First-principles data

Y6PtI10 (space group P-1) was studied in r2SCAN+rVV10, where its volume equals 36.9 Å³ per atom. Within HSE06, ErMoO4Cl (space group C2/m) (remark: 4f levels left out) is found to have a calculated band gap of 3.76 eV. Sr3In2P4 (space group C2/c) was studied in r2SCAN+rVV10, where its mean Bader charge (Sr) equals 1.46 e, its mean Bader charge (In) equals 0.82 e and its mean Bader charge (P) equals -1.50 e. AgCuO2 (space group P21/c) was studied in r2SCAN shifted to the HSE06 gap, where its calculated onset above band gap equals 0.40 eV, its onset of direct absorption at 10 per μm equals 1.37 eV, its direct absorption at 589 nm equals 35 per μm and its efficiency of an ideal solar cell 0.5 μm thick by direct absorption equals 21.1 %. CaPd5Ga7 (space group Imm2) was studied in r2SCAN, where its states at the Fermi level equals 0.36 per eV per atom. Within r2SCAN, Y3Zn2Al (space group P-3m1) is found to have a states at the Fermi level per eV per atom of its element (Y 4d) of 1.13, a states at the Fermi level per eV per atom of its element (Zn 3d) of 0.020 and a states at the Fermi level per eV per atom of its element (Al 3p) of 0.20. Within r2SCAN, MgNb2Pd9 (space group P4/mmm) is found to have a quadrupole coupling size (Nb) of 8.65 MHz and a highest NQR line (Nb) of 1.44 MHz. Within r2SCAN+U, Sr4Nb3MoO12 (space group Im-3m) is found to have a nearest neighbours (Nb–O) of 1.97 Å, a nearest neighbours (Mo–O) of 2.07 Å and a nearest neighbours (Sr–O) of 2.86 Å. Li3Sc3TiSe8 (space group R-3m) was studied in r2SCAN, where its quadrupole coupling size (Sc) equals 1.74 MHz, its highest NQR line (Sc) equals 0.371 MHz, its field gradient Vzz (Ti) equals -0.61 ×10²¹ V/m², its field gradient's asymmetry (Ti) equals 0.00, its quadrupole coupling size (Ti) equals 3.65 MHz and its highest NQR line (Ti) equals 0.782 MHz. Within r2SCAN, Ba2Au6InAl (space group C2/m) is found to have a mean Bader charge (Ba) of 1.42 e, a mean Bader charge (Au) of -0.89 e, a mean Bader charge (In) of 0.55 e and a mean Bader charge (Al) of 1.97 e. Within r2SCAN, Pt12Al3Sb (space group P4/mmm) is found to have a colour CIELAB (L*) of 83, a colour CIELAB (a*) of 0.00, a colour CIELAB (b*) of 0.00 and a colour CIELAB (C*) of 0.00. LaAt2Br (space group Cmcm) was studied in r2SCAN+rVV10, where its nearest neighbours (La–Br) equals 2.97 Å and its nearest neighbours (La–At) equals 3.39 Å. Within r2SCAN, CaTa2O3(PO4)2 (space group C2/c) is found to have a bulk over shear modulus of 1.73, a longitudinal sound speed of 5.88 km/s, a transverse sound speed of 3.36 km/s, a mean sound speed of 3.73 km/s, a Debye temperature of 471 K and a minimum lattice thermal conductivity of 1.3 W/(m K). TlAgBiCl6 (space group C2) was studied in r2SCAN+rVV10, where its sizes of spin moments (with spin-orbit coupling, Ag) equals 0.32 μB. Within r2SCAN shifted to the HSE06 gap, BaZnCm2S5 (space group I4/mcm) is found to have a refractive index at 589 nm (across c) of 2.78 and a refractive index at 589 nm (along c) of 2.71. La3Al2Sn3 (space group Cmcm) was studied in r2SCAN, where its electrons per atom (filled shells, La 5d) equals 2.2, its band centre from the Fermi level (filled shells, La 5d) equals -1.82 eV, its electrons per atom (filled shells, La 4f) equals 0.1, its band centre from the Fermi level (filled shells, La 4f) equals -1.44 eV, its electrons per atom (filled shells, Al 3p) equals 2.0 and its band centre from the Fermi level (filled shells, Al 3p) equals -3.19 eV. Within r2SCAN+rVV10, the 121Sb Mössbauer spectrum of CdSnSb2 (space group I-42d) is found to have an isomer shift against InSb (Sb) of -0.10 mm/s, a quadrupole coupling (Sb) of 10.81 mm/s, a field gradient Vzz (Sb) of -24.7 ×10²¹ V/m² and a field gradient's asymmetry (Sb) of 0.68. Within r2SCAN+U+rVV10, LiIn2CrBr6 (space group P21/c) is found to have an electrons per atom (filled shells, In 5s) of 2.0, a band centre from the valence band top (filled shells, In 5s) of -2.23 eV, an electrons per atom (filled shells, In 5p) of 0.8, an electrons per atom (filled shells, Cr 3d) of 4.5, a band centre from the valence band top (filled shells, Cr 3d) of -3.22 eV and an electrons per atom (filled shells, Br 4p) of 5.4. Within r2SCAN, Li2ScAsSe4 (space group P2/m) is found to have an electron mass (along b) of 0.18 m_e, an electron mass (at 7° from a) of 0.41 m_e and an electron mass (at 7° from the normal to the ab plane) of 0.61 m_e. Within r2SCAN, δ-Ho2Si2O7 (space group Pnma) is found to have an electron mass (along b) of 0.43 m_e, an electron mass (along c) of 0.47 m_e and an electron mass (along a) of 0.48 m_e. Within r2SCAN+rVV10, La4SbP2 (space group Cmcm) is found to have a mean Bader charge (La) of 1.39 e, a mean Bader charge (Sb) of -1.78 e and a mean Bader charge (P) of -1.89 e. BaZnSn (space group P63/mmc) was studied in r2SCAN, where its states at the Fermi level equals 0.16 per eV per atom. Within r2SCAN, LaNiPdAl5 (space group Imm2) is found to have an absorption of a small sphere in water (400 to 700 nm) of 14 μm²/μm³ and an absorption of a small sphere in water (700 to 1350 nm) of 6.0 μm²/μm³. Within r2SCAN+U shifted to the HSE06 gap, Li4FeWTe2O12 (space group P1) is found to have a calculated onset above band gap of 0.10 eV, an onset of direct absorption at 10 per μm of 3.36 eV, a direct absorption at 589 nm of 5.5 per μm and an efficiency of an ideal solar cell 0.5 μm thick by direct absorption of 26.3 %. Sc2Pt5Au (space group Pbam) was studied in r2SCAN, where its volume equals 16.0 Å³ per atom. Within r2SCAN, VFeRh4Zn2 (space group P4/mmm) is found to have a mean Bader charge (V) of 1.29 e, a mean Bader charge (Fe) of 0.74 e, a mean Bader charge (Rh) of -0.69 e and a mean Bader charge (Zn) of 0.37 e. pachnolite (NaCaAlF6·H2O) was studied in r2SCAN shifted to the HSE06 gap, where its refractive index at 589 nm (along b) equals 1.42, its refractive index at 589 nm (at 53° from c) equals 1.42 and its refractive index at 589 nm (at 16° from a) equals 1.43. Experiment gives NaCaAlF6·H2O (C2/c) a refractive index of 1.413 (pachnolite, single crystal, at 589 nm, optically anisotropic). Within r2SCAN shifted to the HSE06 gap, Na5SrNbP4 (space group Cc) is found to have a refractive index at 589 nm (along b) of 3.21, a refractive index at 589 nm (at 29° from a) of 3.22 and a refractive index at 589 nm (at 29° from c) of 3.42. KNaNpBr6 (space group P-31c) was studied in r2SCAN+rVV10, where its magnetisation equals 0.11 T. Mn20Si12C (space group P2/m) was studied in r2SCAN, where its magnetisation equals 1.53 T and its spin polarisation at Fermi level equals -21 %. MnCoRhGa (space group F-43m) was studied in r2SCAN, where its mean Bader basin volume (Mn) equals 10.3 Å³, its mean Bader basin volume (Co) equals 12.2 Å³, its mean Bader basin volume (Rh) equals 17.1 Å³ and its mean Bader basin volume (Ga) equals 11.8 Å³. BaGaAsO (space group P63mc) was studied in r2SCAN, where its mean Bader basin volume (Ba) equals 26.2 Å³, its mean Bader basin volume (Ga) equals 15.9 Å³, its mean Bader basin volume (As) equals 33.2 Å³ and its mean Bader basin volume (O) equals 16.9 Å³.